First-principles data

| crystal | space group | case | functional | remark | result |
|---|---|---|---|---|---|
| amorphous Ga-Zn-O with Ga:Zn = 2:1 | - | Ga atom (neighbours O at 1.82, 1.84 and 1.88 Å; nearest metal Ga at 2.74 Å; 1.58 Å from the defect) with the most spin in its sphere at an O vacancy (charge +1; the missing O was bonded to 3 Ga; nearest metals Ga at 1.6 Å, Ga at 1.9 Å, Ga at 2.1 Å, Zn at 3.2 Å and Ga at 3.2 Å) | LAK on r2SCAN geometries | not checked against measurements; a learned potential made the glass; the isotropic part lacks core polarization; this form is never the stable one in HSE06 | ⁶⁹Ga isotropic HFC constant 1335 MHz; principal hyperfine parameter Aii(⁶⁹Ga), smallest by absolute value 1275 MHz; principal ⁶⁹Ga HFCC (middle in magnitude) 1279 MHz; ⁶⁹Ga hyperfine principal value (largest in magnitude) 1451 MHz |
| α-cristobalite SiO2(101) slab with 4.9 Si-bound CH3 per nm² of surface | - | F atom (in C4F6; bonded to C; F-C 1.31 Å; one of 3 alike) of reacted hexafluorobutadiene (turned into C5H3F6 (with CH3 from the slab, on Si)), surface coverage 0.61 nm⁻² | r2SCAN ΔSCF on r2SCAN+rVV10 geometries | not checked against measurements; other products may be lower | F 1s binding energy shift vs. C-bonded F in gaseous C4F6 (F–C bond length 1.31 Å) -1.43 eV; initial-state part of the F 1s shift (relative to F bonded to C in gaseous C4F6, 1.31 Å from its heavy neighbour) -0.66 eV; final-state (screening) part of the F 1s shift (relative to F bonded to C in gaseous C4F6, 1.31 Å from its heavy neighbour) -0.77 eV |
| displacement of one H2O from aqueous [Al(H2O)6]³⁺ by C4H4O4²⁻ to form [Al(C4H4O4)(H2O)5]⁺ | - | ligand, in any protonation state: succinate | ωB97M-V/SMD//B3LYP-D4 with 12 explicit outer waters | this method missed its lab check; the method's mean absolute error on like measurements is 1.8 log units | log10 of the stability constant at 25 °C 6.2; standard Gibbs free energy change for the reaction at 25 °C -35.5 kJ/mol |
| Si0.5Ge0.5(100)-(2×1), with one H on each dimer atom | - | etch step Cl2(g) → Cl (on a further Si) + Cl (on a further Si), with the surface's Ge-Si and Ge-Si parted (the first reaction of Cl2 near the Ge-Ge back bond of (*Ge)2(*SiH)GeH), 1.22 nm² surface cell | transition-state theory on RPBE//r2SCAN+rVV10 | r2SCAN+rVV10 missed its lab check on barriers; a lower path may exist; another bond may react more easily; one random arrangement of the alloy; the path was followed in a higher electronic state | log10 of the gas-surface reaction rate per open site in s⁻¹ at 1 Torr and 25 °C, gas phase as the initial state -5.7; log10 of the gas-surface reaction rate per open site in s⁻¹ at 1 Torr and 250 °C, gas phase as the initial state -2.1; log10 of the gas-surface reaction rate per open site in s⁻¹ at 1 Torr and 600 °C, gas phase as the initial state 0.0 |
| TiN | Fm-3m | (111) equi-biaxial tensile straining with free Poisson relaxation perpendicular to the plane | r2SCAN | - | εzz at εxx = εyy = 0.8% -0.5 %; εzz at εxx = εyy = 2% -1.3 %; εzz at εxx = εyy = 4% -2.5 %; εzz at εxx = εyy = 6% -3.7 %; εzz at εxx = εyy = 8% -4.8 % |
| bare α-Al2O3(0001) | - | surface Al atom (bonded to 3 O, and to C of the adsorbate; 0.3 Å above the adsorbate-free surface's top heavy atom) beside intact adsorbed Pt(MeCp)Me3, coverage 0.73 per nm² | HSE06 ΔSCF on r2SCAN+rVV10 geometries | its lab check passed, but had no case like this; its calibration, in a metal, may not carry over | Al 2p3/2 core-level binding energy (CLBE, from the surface's pre-adsorption vacuum level, aligned to one measured peak) 78.10 eV |
| monoclinic HfO2 | P2_1/c | iron interstitial, orientation-averaged, defect charge +3, spin moment 3 μB, neglecting scattering by free electrons and holes | HSE06 (partly with r2SCAN force constants) + T-matrix and Boltzmann transport | the same calculation in r2SCAN missed its lab check on dopants that give free carriers; the defect's scattering is probably a little low; leaves out scattering by the defect's spin or reorientation; the host's anharmonic force constants fit less well than usual | defect density required to reduce the lattice thermal conductivity by 10% at 300 K 3.6e+19 per cm³; defect density required to reduce the lattice thermal conductivity by 50% at 300 K 5.8e+20 per cm³ |
| ferroelectric LiNbO3 | - | magnesium at the niobium position, growth conditions chosen to minimise the dopant's formation energy, chemical potentials of -4.92 eV (Mg) and -7.72 eV (Nb) referenced to the elements | r2SCAN with HSE06 band edges | not checked against measurements | defect formation energy at mid-gap 2.00 eV |
| NH2/OH/NH-terminated amorphous Si2N2O (1.7, 3.4 and 3.4 groups/nm², respectively) | - | band of the O-H stretch of OH bonded to Si (the lower in wavenumber of 2 such; one mode per cell), cell area 1.2 nm² | rev-vdW-DF2 | one small patch, and a learned potential made the glass | average length of the stretching bonds 0.978 angstrom |
| SiH4 adsorbed on the Si-terminated (111) face of C54-type TiSi2 after preadsorption of 8.8 Br atoms per nm² | - | surface cell area 1.36 nm² | RPBE//rev-vdW-DF2 | the same calculation in rev-vdW-DF2 missed its lab check on clean surfaces; the surface itself rearranges; the layer rearranges into a lower form than its reference; the layer has a lower arrangement that the search missed; the search may have missed a lower arrangement of the layer; may include a further rebuilding of the surface; the layer is metastable | energy of adsorption (negative = exothermic) 0.17 eV |
| D022 TaPd3 | - | at the r2SCAN equilibrium geometry | LAK | - | a-axis ρ₀λ figure of merit in the constant-mean-free-path approximation 13.7 ×10⁻¹⁶ Ω m²; c-axis ρ₀λ figure of merit in the constant-mean-free-path approximation 18.1 ×10⁻¹⁶ Ω m²; resistivity scaling figure of merit ρλ (constant-λ approximation, from orientation-averaged σ) 14.9 ×10⁻¹⁶ Ω m² |
| a single Ru adatom on Mg(0001) | - | - | transition-state theory on r2SCAN+rVV10 | this method missed its lab check on barriers; the adatom is metastable, as it's lower once it enters or rearranges the surface; functionals disagree on its spin; only a scale, as the barrier is under 3 kT | jump rate per path along the easiest diffusion direction at 250 °C 1.3e+11 s⁻¹; jump rate per path along the easiest diffusion direction at 400 °C 2.5e+11 s⁻¹ |
| an isolated pair of neutral Ca and Ag atoms | - | lowest electronic state found, spin-unrestricted | scalar-relativistic PBE0 | unlike r2SCAN's | N↑ − N↓ at 0.6 Å separation 1 |
| TiO2 in non-crystalline form | - | reaction Ti-O + H2 → Ti-H + H-O of one molecule with one Ti-O bond, attack on Ti bonded to 6 O, cleaving one typical 1.92 Å bond to O that links 3 Ti, at 97° and 155° to that bond | r2SCAN+rVV10 | a learned potential made the glass; reducing the cations instead may be far more favourable; the attacked bond doesn't fully break | ΔE_ZPE for the reaction (starting from the free gas and the empty glass) 0.26 eV |
| pristine Mo(110) | - | reaction NH3 → NH2* + H*, 1.12 nm² supercell, gas pressure 10 Pa | transition-state theory on rev-vdW-DF2//r2SCAN+rVV10 | this method missed its lab check on sticking probabilities | Arrhenius activation energy referenced to the adsorbed state at 250 °C 0.58 eV; decadic logarithm of the rate coefficient in s⁻¹ for reaction out of the adsorbed state at 250 °C 6.2; lg(k_rev/s⁻¹), T = 250 °C -2.2; log10 of the reactive sticking coefficient at 250 °C -0.1 |
| the reaction SiF2CH3* → CH3* + SiF2* on Si-terminated NbSi2(10-12) | - | - | optB88-vdW//rev-vdW-DF2 | not checked against measurements | reaction energy at infinite separation of the adsorbed species 0.09 eV |
| low-density a-InGaZnO4 (ρ = 4.75 g/cm³) | - | O atom (bonded to 1 In, 1 Ga and 2 Zn at 1.91 to 2.34 Å), defect-free, melt-quenched sample 6 | LAK on r2SCAN geometries | such values missed their lab check; a learned potential made the glass | electric quadrupole coupling constant C_Q of the O-17 nucleus -2.12 MHz |
| gaseous SiMe2(OH)2 | - | - | PBE0-D3(BJ) | - | d_Si-C (central atom-ligand bond) 1.856 angstrom; d_Si-O (central atom-ligand bond) 1.652 angstrom; intrinsic atomic orbital partial charge on the central silicon 1.56 e; QTAIM charge on the central Si 3.07 e |
| amorphous multicomponent oxide with In, Ga and Zn cations in a mole ratio of 1:3:2 | - | Ga atom (bonded to 4 O at 1.78 to 1.94 Å), defect-free, melt-quenched sample 2 | LAK on r2SCAN geometries | such values missed their lab check; a learned potential made the glass | gallium-71 quadrupolar coupling C_Q -23.5 MHz |
| ZnO:Ge (P6₃mc) with [Ge] = 5.9×10²⁰ cm⁻³ (1.39% of Zn sites) | - | neutral dopants arranged periodically, cell fixed to the undoped r2SCAN cell | r2SCAN | not checked against measurements | SOC-induced change in EF − E_CBM (undoped host, rigid-band approximation, same electron concentration) 0.001 eV |
| elementary step CH3CCH3* → CH3CCH2* + H* on the Al-terminated (110) surface of γ-TiAl | - | - | harmonic transition-state theory on RPBE//rev-vdW-DF2 | - | base-10 logarithm of the forward reaction rate constant in s⁻¹ at 200 °C 1.2; base-10 logarithm of the forward reaction rate constant in s⁻¹ at 300 °C 3.3; base-10 logarithm of the forward reaction rate constant in s⁻¹ at 400 °C 4.8; log10 of the reverse rate constant in s⁻¹ at 300 °C, per site at unit coverages 1.8 |
| gas-phase dissociative ionization e⁻ + SiH3(OtBu) → SiH3⁺ + OtBu + 2 e⁻ | - | - | CCSD(T)//ωB97X-D3(BJ) | not checked against measurements | thermodynamic threshold energy at 0 K 12.89 eV |
| Lu- and Nb-codoped o-HfO2 (Pca2₁), Lu at 12.5% and Nb at 12.5% of the cation sublattice | - | stress-free, single Hf24Lu4Nb4O64 special quasirandom structure, collective polarization reversal through the nonpolar tetragonal intermediate | r2SCAN+rVV10 | this method missed its lab check; real films switch at far lower fields | intrinsic Ec from the steepest slope of the path (forward) 13.4 MV/cm; intrinsic coercive field for backward switching, from the steepest slope of the energy path 15.2 MV/cm |
| O2_i molecule in a-In-Ga-Zn-O at an In:Ga:Zn atomic ratio of 2:1:2 | - | adjacent to a void, where the 0 charge state is a spin-triplet O2 molecule with one O coordinated to Zn at 2.45 Å and the other to no cation, EF at the conduction band edge, with respect to gaseous O2 | HISS | a learned potential made the glass; not checked against measurements, and a related check on crystals missed; without dispersion; one site in one model | E_f (q = -1) 0.35 eV; E_f (q = -2) -0.30 eV |
| the reaction cyclo[CCH(O)CHCHCHCH2]* → cyclo[CCH(O)CHCHCHCH]* + H* on Rh(211) | - | - | rev-vdW-DF2 | not checked against measurements | reaction energy at infinite separation of the adsorbed species -0.29 eV |
| wurtzite AlN | - | boron interstitial | r2SCAN with HSE06 band edges | a lower state may be missing; a charge may not be stable; an unsure finite-size correction; the host's gap may be too narrow | triple acceptor level (-2/-3) above Ev 5.44 eV; triple acceptor level (-2/-3) below Ec 0.15 eV |
| P42/mnm SnO2 containing 5.7×10²⁰ Bi atoms/cm³ in place of 2.08% of the Sn atoms | - | non-SOC calculation, ordered array of neutral impurities, host at its undoped r2SCAN lattice constants | TASK on r2SCAN geometries | not checked against measurements | doped-to-undoped conduction band velocity ratio at the filling level for one electron per dopant, corrected for supercell band folding 0.94; conduction-band spectral weight after unfolding, at the energy one electron per impurity atom would reach 84 %; relative Bi weight in conduction-band states at the one-electron-per-dopant filling level 1.9 %; fraction of the conduction band on the replaced host atom prior to doping, at the filling level for one electron per dopant 1.2 % |
| acid–base equilibrium [Co(NH3)4(H2O)2]³⁺ ⇌ H⁺ + [Co(NH3)4(OH)(H2O)]²⁺ in aqueous medium | - | - | r2SCAN-D4/SMD//B3LYP-D4 with 12 explicit outer waters | the same calculation in ωB97M-V/SMD missed its lab check; the method's mean absolute error on like measurements is 2.6 log units | pKa value at 25 °C 2.6 |
| c-BP | - | titanium at the boron position | DD-RSH-CAM | this method missed its lab check on levels | spectral width of the emission at T = 300 K (h⁺ capture, initial q = 0) 0.29 eV |
| slab model of the antipolar orthorhombic Pbca ZrO2 (001) surface (free-standing, 6 cation layers) | - | Miller indices referred to a 10.1 × 5.3 × 5.1 Å cell, 5 H2O adsorbed per 53 Å² surface cell on each side | one-shot HSE06 on r2SCAN+rVV10 orbitals and geometries | not checked against measurements | excess energy over the bulk monoclinic (P21/c) polymorph and free H2O molecules at 0 K -11.7 meV per cation; parent-crystal ΔE vs. bulk monoclinic (P21/c) 54.5 meV per cation |
| Ru-site Mo in amorphous Ru50Ta50 | - | arithmetic mean over sites | r2SCAN | not checked against measurements; a learned potential made the glass; only 2 sites gave a value | site-substitution energy against elemental bulk Mo and Ru 0.71 eV |
| gaseous IBr | - | name: iodine monobromide | binary-encounter-Bethe (BEB) theory on Hartree-Fock orbitals with an ωB97M-V threshold | not checked against measurements | ionization rate constant Kiz for Maxwellian electrons at Te = 2 eV 4.5e-16 m³/s; ionization rate constant Kiz for Maxwellian electrons at Te = 3 eV 3.2e-15 m³/s; ionization rate constant Kiz for Maxwellian electrons at Te = 5 eV 1.8e-14 m³/s; ionization rate constant Kiz for Maxwellian electrons at Te = 10 eV 8.1e-14 m³/s |